At the DFT (PBEsol) level, Nb2MnIn (P4/mmm) ((001) in-plane biaxial strain of -1%) shows a density of states within about 0.2 eV of the Fermi level of 0.752 states/eV per atom, a mean Fermi velocity of 3.430 10⁵ m/s, an energy relative to the unstrained cell of 3.869 meV/atom and a mean in-plane stress, positive in tension of -3.581 GPa.